Calculated properties

Formula  Space group  Theory  Result
ordered Hf$_{0.5}$Zr$_{0.5}$B$_{2}$  P6/mmm, no. 191  r²SCAN  interband ε2 (0.5 eV) 21; interband ε2 (0.75 eV) 23; interband ε2 (1 eV) 26; interband ε2 (1.25 eV) 27; interband ε2 (1.5 eV) 26; interband ε2 (2 eV) 21
C$_{22}$H$_{20}$N$_{6}$NiS$_{4}$  P$\bar{1}$, no. 2  r2SCAN+rVV10  electron mass (at 15° from the normal to the ac plane) 2.8 m_e; electron mass (at 19° from a) 6.4 m_e; electron mass (at 10° from the normal to the ab plane) 36 m_e
H$_{2}$O$_{6}$P$_{2}$Zr  P$\bar{3}$, no. 147  r2SCAN+rVV10  electron density of states mass 1.4 m_e; effective density of conduction states at 300 K 4.2e+19 per cm³; distance to the next conduction band 0.24 eV; hole mass 2.8 m_e; hole density of states mass 4.7 m_e; effective density of valence states at 300 K 2.5e+20 per cm³
Tl2PbMnO6  R3  r²SCAN  magnetic moment 0.00 μB per atom
AlGaTiZn  Pmmm, no. 47  r²SCAN  electrons per atom (filled shells, Ga 4p) 2.6; band centre from the Fermi level (filled shells, Ga 4p) -3.94 eV; electrons per atom (filled shells, Al 3p) 2.4; band centre from the Fermi level (filled shells, Al 3p) -4.15 eV
Ra2GdNpO6  Fm-3m  r2SCAN shifted to the HSE06 gap  onset of direct absorption at 10 per μm 5.25 eV; direct absorption at 589 nm 0.00 per μm; efficiency of an ideal solar cell 0.5 μm thick by direct absorption 1.1 %
Ag$_{6}$SSe$_{2}$  P4$_{2}$/mnm, no. 136  r²SCAN  energy above hull 92 meV/atom; cohesive energy 2.84 eV/atom; density 6.63 g/cm³
CoGa$_{8}$Lu$_{2}$  P4/mmm, no. 123  r²SCAN  states at the Fermi level 0.35 per eV per atom